With DFT-PBE, we obtain for TiPtSi2 (space group Pmn21) a lattice constant a of 4.042 Å, a b-axis lattice constant of 5.657 Å, a cell length c of 5.112 Å, a mass per unit volume of 8.497 g/cc, an average distance from each atom to its closest neighbor of 2.563 Å and a shortest center-to-vertex distance in the Ti coordination polyhedron of 2.631 Å.
Calculations on RbNaPb2Cl6 (space group P4/mmm) with DFT (LDA) yield a cell volume per atom of 33 A^3/atom.
With WC, we obtain for Zn5SSe4 (space group R3m) (+1% biaxial strain in the (0001) plane) a conduction-band effective mass of 0.11 m0.
With DFT-PBEsol, we obtain for Ti3SiO8 (space group P2/m) a cell volume per atom of 10 A^3/atom.
With hybrid DFT (HSE06), we obtain for Cd4TeS3 (space group P-43m) a computed smallest valence-to-conduction band gap at the same k-point of 1.440 eV.
With PET-OMat-S (machine-learned potential), we obtain for SnSi3Ge4 (space group Pmm2) (-1% biaxial strain in the (001) plane) (remark: without LO-TO splitting) a highest-frequency Γ mode without LO–TO splitting of 396 1/cm.
With DFT-PBEsol, we obtain for Nb3Sn (space group Pm-3m) (+1.2% shear strain between [001] and [110]) an average distance from each atom to its closest neighbor of 2.938 Å, a shortest center-to-vertex distance in the Sn coordination polyhedron of 2.938 Å and a longest Sn–X distance (X = first-shell neighbor) of 2.963 Å.
With DFT-PBEsol, we obtain for NaSb (space group P4/mmm) (remark: without LO-TO splitting) a highest-frequency Γ mode without LO–TO splitting of 181 1/cm.
With rev-vdW-DF2, we obtain for Ge2Sc2Te5 (space group P-3m1) (+2% biaxial strain in the (0001) plane, other dimensions held) an average distance from each atom to its closest neighbor of 2.942 Å, a shortest center-to-vertex distance in the Ge coordination polyhedron of 2.992 Å and a longest Ge–X distance (X = first-shell neighbor) of 3.024 Å.
With DFT-PBEsol, we obtain for CdNiO2 (space group R-3m) a net spin moment of 0.5 μB per atom.
With Stillinger-Weber (force field), we obtain for CdHgSTe (space group P3m1) (+0.8% biaxial strain in the (0001) plane) (remark: without LO-TO splitting) a highest-frequency Γ mode without LO–TO splitting of 324 1/cm.
With DFT (LDA), we obtain for Fe2PtPd (space group I4/mmm) an electronic DOS in a window of about ±0.2 eV centered on the Fermi energy of 0.700 states/eV per atom, an average Fermi velocity of 4.123 10⁵ m/s, a spin polarization around the Fermi energy of -51.39 % and a maximum spin magnetic moment on a single atom of 2.902 μB.
With DFT-PBE, we obtain for MgZn5O6 (space group Cm) a conduction-band effective mass of 0.18 m0.
Calculations on KLi3Fe4F12 (space group Pm) with DFT (r2SCAN) yield a maximum spin magnetic moment on a single atom of 3.710 μB.
With PBE0@PBE, we obtain for Sr2HfPbO6 (space group Fm-3m) (at 1.5 GPa) a computed VBM–CBM gap of 5.1 eV.
With optB88-vdW, we obtain for Sc2TiBiO6 (space group R3) a net spin moment of 0.1 μB per atom.